Calculated properties

LDA predicts that Hg2Pb2SSe3 in P3m1, trigonal has a calculated band gap of 0.32 eV.

LDA gives C6H4INO in P21, monoclinic a calculated band gap of 0.44 eV.

HSE06 gives La3Ca3As2PS3 in Cm, monoclinic a calculated band gap of 1.30 eV.

r2SCAN gives α-WLa2O6 (-2.25% biaxial strain in the (001) plane) a calculated band gap of 3.32 eV.